Simulation summary

a-InGaZnO$_{4}$ (low density, 4.75 g/cc), In atom (bonded to 5 O; 3.30 Å from the defect) at interstitial H (charge -1; as H on metal; nearest metals Ga at 1.5 Å and In at 3.3 Å) by r2SCAN (remark: not checked against measurements; a learned potential made the glass; usually not the lowest form at this charge; without the cell's charged background, about 0.2 eV higher per unit of positive charge; with the core hole its sign may differ) -> initial-state contribution to the In 1s binding energy shift from the average over In atoms in the defect-free film 0.53 eV, initial-state chemical shift of the In 1s XPS binding energy from the same atom's defect-free value 0.08 eV